{"compound": "UCoSn5", "space_group": "P4/mmm", "method": "PET-OMat-S (machine-learned potential)", "elastic constant C44 [GPa]": 16.86, "Poisson's ratio (Hill average)": 0.346, "longitudinal speed of sound in a polycrystal [km/s]": 3.249, "transverse speed of sound in a polycrystal [km/s]": 1.577, "elastic Debye temperature [K]": 185.8}
{"compound": "SbTa", "space_group": "P2_13", "method": "PET-OMat-S (machine-learned potential)", "volume [Å³/atom]": 20}
{"compound": "Au3Cr", "space_group": "Pm-3m", "system": "biaxially strained by -2% in the (001) plane", "method": "DFT (LDA)", "remark": "doubtful", "magnetocrystalline anisotropy (positive for an easy axis) [meV/atom]": 0.107, "magnetocrystalline anisotropy per volume (positive for an easy axis) [MJ/m³]": 1.077, "energy relative to the unstrained cell [meV/atom]": 4.307}
{"compound": "AlGaIn8P6Sb4", "space_group": "C2", "method": "DFT-PBEsol", "volume [Å³/atom]": 28}
{"compound": "Co2NiCu2", "space_group": "C2/m", "system": "+1% uniaxial strain along [010]", "method": "DFT-PBEsol", "density of states within about 0.2 eV of the Fermi level [states/eV per atom]": 1.054, "spin polarisation near the Fermi level [%]": -68.24, "largest spin moment on one atom [μB]": 1.552, "energy relative to the unstrained cell [meV/atom]": 0.867, "uniaxial stress, positive in tension [GPa]": 2.331}
{"compound": "Fe2Ga2Ir2TiZr", "space_group": "I-4", "method": "DFT-r2SCAN", "energy of formation [eV/atom]": -0.4}
{"compound": "AsBrC", "space_group": "R3m", "method": "r2SCAN+D3(BJ)", "volume [Å³/atom]": 30}
{"compound": "Al3Co4", "space_group": "I4/mmm", "method": "DFT-r2SCAN", "density of states within about 0.2 eV of the Fermi level [states/eV per atom]": 0.553, "spin polarisation near the Fermi level [%]": -47.48, "largest spin moment on one atom [μB]": 1.585}